Task: estimate the PBEsol result for CoPtAl2(010) surface (Pmc21) (15.5-Å-thick slab).
Answer: theoretical band gap 0.00 eV

Task: estimate the PBEsol result for Sr2HfSnO6(100) surface (I4/m) (11.4-Å-thick slab).
Answer: electron affinity 3.39 eV

Task: estimate the HSE06 result for a sheet of SrCa3Cd4Br16.
Answer: ionization energy 8.28 eV

Q: What does rigid-ion Morse (force field) give for SnGeSi4O12 (C2) (remark: doubtful: the cell and its end members may not have kept one structure)?
A: The energy of mixing from GeSi2O6 and SnSi2O6 in the C2 structure is 4.191 meV/atom.

Q: What does LAK give for a neutral Cd vacancy in spinel CdIn2O4 (Fd-3m) (28-atom cell)?
A: The net spin moment of the cell is 2 μB and the largest spin moment on one atom is 0.440 μB.

Q: What does PBEsol give for the (001) surface of CdBiS2Cl (Pnma) (18.8 Å film)?
A: The electron affinity is 4.11 eV.

Task: estimate the PBE result for In2PAs(100) surface (Pmn21) (4.3-Å-thick slab).
Answer: mean distance to the nearest neighbour 2.546 Å, distance between the film's outermost nuclei 2.827 Å and shortest distance between two atoms 2.510 Å

Task: estimate the LAK result for Cs2BrCl(11-20) surface (R-3m) (10.0-Å-thick slab).
Answer: ionization energy 5.69 eV

Task: estimate the r2SCAN result for Hg2MnReO6 (Fm-3m) (remark: not the ground state).
Answer: density of states within about 0.4 eV of the Fermi level 0.368 states/eV per atom, spin polarisation near the Fermi level 38.17 % and largest spin moment on one atom 3.631 μB

Q: What does r2SCAN give for neutral Vac_Te (3-fold site) in a sheet of GeSb2Se2Te2 (28-site supercell) (remark: doubtful)?
A: The electron affinity is 4.17 eV.

Q: What does r2SCAN give for Ta2ZrN3(10-10) surface (P-62m) (4.6-Å-thick slab)?
A: The surface energy is 3.20 J/m2.

Q: What does r2SCAN+rVV10 give for Sn4S5Se3 (P3m1) (remark: doubtful: it includes the strain energy of another functional's geometry)?
A: The formation energy is -0.53 eV/atom.